Calculated properties

When an In atom (with a share of the trapped electrons; neighbours O at 2.05, 2.13, 2.26 and 2.32 Å; nearest metal In at 2.76 Å; 2.5 Å from the defect) at interstitial H (charge -1; as a hydroxyl; nearest metals In at 2.5 Å, In at 2.5 Å, In at 2.8 Å, Zn at 2.8 Å and In at 3.0 Å) in a-InGaZnO$_{4}$ model prepared by cooling at 270 K/ps is calculated with r2SCAN ΔSCF (remark: not checked against measurements; a learned potential made the glass; metals trap two of the electrons, and in HSE06 such forms are almost never as stable as charge +1; without the cell's charged background, about 0.2 eV higher per unit of positive charge), the ΔBE(In 3d) relative to the In mean in the defect-free film is -0.39 eV.